{"compound": "interstitial carbon near the 4H-SiC(11-20)/SiO2 interface", "system": "within the a-SiO2 film, 4.7 Å away from interface no. 1, (2 O, 1 Si)-coordinated at net charge +2, (1 O, 2 Si)-coordinated at net charge -2", "method": "HSE06", "remark": "one site in one model; this method missed its lab check", "isotropic C-13 hyperfine coupling of the atom with the largest spin density, charge state -1 [MHz]": 66.6}